Computed values

Task: estimate the r2SCAN result for Li2HfS3 in C2/m.
Answer: Hf–S nearest-neighbor distance 2.54 Å and Li–S nearest-neighbor distance 2.57 Å

Q: What does r2SCAN give for Sr3Au2Al4 in C2/m, #12?
A: The average net Bader charge per Sr atom is 1.38 e, the average net Bader charge per Au atom is -2.22 e and the average net Bader charge per Al atom is 0.08 e.